First-principles data

Crystal	Symmetry	Case	Functional	Remark	Result
corundum (Al₂O₃)	-	Y_Al–V_Al center	PBE0	Y_Al–v_Al(+2) can rearrange into a lower defect; the host may rearrange around Y_Al–v_Al(+2); Y_Al–v_Al can rearrange into a lower defect; v_Al(+2) can rearrange into a lower defect; the host may rearrange around v_Al(+2); v_Al can rearrange into a lower defect	E_bind for Y_Al⁰ + V_Al²⁺ -> (Y_Al-V_Al)²⁺ (> 0 is attractive) 0.87 eV
baddeleyite-type HfO₂	-	S_O–Hᵢ center	DFT-r2SCAN	S_O–H_i(+7) is lower with its parts further apart; S_O–H_i(+7) may not be converged; the host may rearrange around S_O(+6); S_O(+6) may not be converged; a level of S_O–H_i may be missing	E_bind for S_O⁶⁺ + Hᵢ¹⁺ -> (S_O-Hᵢ)⁷⁺ (> 0 is attractive) -0.83 eV
alpha-quartz SiO₂	P3₂21	Zr_Si–Naᵢ center	PBE0	-	E_bind for Zr_Si⁰ + Naᵢ¹⁺ -> (Zr_Si-Naᵢ)¹⁺ (> 0 is attractive) 0.16 eV
gallium nitride GaN	-	C_N–Zn_Ga center	DFT-r2SCAN	-	E_bind for C_N⁰ + Zn_Ga¹⁻ -> (C_N-Zn_Ga)¹⁻ (> 0 is attractive) 0.40 eV; E_bind for C_N¹⁻ + Zn_Ga¹⁻ -> (C_N-Zn_Ga)²⁻ (> 0 is attractive) -0.83 eV
monoclinic ZrO₂	P2₁/c	Si_Zr–Y_Zr center	PBE0	the host may rearrange around Si_Zr–Y_Zr(+1)	E_bind for Si_Zr¹⁺ + Y_Zr⁰ -> (Si_Zr-Y_Zr)¹⁺ (> 0 is attractive) 0.59 eV
Si	-	Sb_Si–Siᵢ center	DFT-r2SCAN	Sb_Si–Si_i(+1) is lower with its parts further apart	E_bind for Sb_Si¹⁺ + Siᵢ⁰ -> (Sb_Si-Siᵢ)¹⁺ (> 0 is attractive) -0.09 eV
2H-MoS2	P63/mmc	N on S's site next to a vacancy of Mo	DFT-HSE06	the host may rearrange around N_S–v_Mo(-3); N_S–v_Mo(-3) may not be converged; N_S–v_Mo can rearrange into a lower defect	E_bind for N_S¹⁻ + V_Mo²⁻ -> (N_S-V_Mo)³⁻ (> 0 is attractive) -0.41 eV
diamond-cubic Ge	Fd-3m	vacancy of Ge next to interstitial Li	DFT-r2SCAN	the atom fills the vacancy	E_bind for V_Ge²⁻ + Liᵢ¹⁺ -> (V_Ge-Liᵢ)¹⁻ (> 0 is attractive) 1.08 eV; E_bind for V_Ge³⁻ + Liᵢ¹⁺ -> (V_Ge-Liᵢ)²⁻ (> 0 is attractive) 1.31 eV; E_bind for V_Ge⁴⁻ + Liᵢ¹⁺ -> (V_Ge-Liᵢ)³⁻ (> 0 is attractive) 1.55 eV